DFT results

[ωB97X-D3(BJ)] gaseous SnMeCl3, name: trichloro(methyl)tin: Hirshfeld partial charge on tin = 0.56 e, Hirshfeld partial charge on the methyl (Me) ligand = -0.01 e, charge on each chlorine atom by Hirshfeld partitioning = -0.18 e